When RaFe$_2$As$_2$ (I4/mmm) is calculated with DFT-r2SCAN, the shear modulus is 36 GPa and the Young's modulus is 91 GPa.

When Sc$_2$PdGa$_8$ (P4/mmm) is calculated with DFT-r2SCAN, the shear modulus is 38 GPa and the Young's modulus is 101 GPa.

We ran DFT-r2SCAN on Sr$_2$EuMgSi$_2$O$_8$ (P-1) and found that its shear modulus is 64 GPa and its Young's modulus is 161 GPa.

We ran DFT-r2SCAN on SrGe2O5 (P-1) and found that its shear modulus is 58 GPa and its Young's modulus is 151 GPa.